Computed values

formula  case  method  result
SiO2(0001) α-quartz slab, initially clean with siloxane termination, following replacement of oxygen by chlorine (0.7 O nm⁻², 2 Cl for each)  in-plane supercell area: 1.44 nm2  r²SCAN+rVV10  broken back-bond count per simulation cell 0.0
wurtzite ZnO with Mg on 33.3% of the cation sites  (0001) film at 0% biaxial strain, one quasi-random Zn32Mg16O48 cell  r²SCAN+rVV10  density ρ 4.797 g/cm3; effective frequency of polar phonons polarised perpendicular to c 442 cm-1; effective polar phonon frequency parallel to c 408 cm-1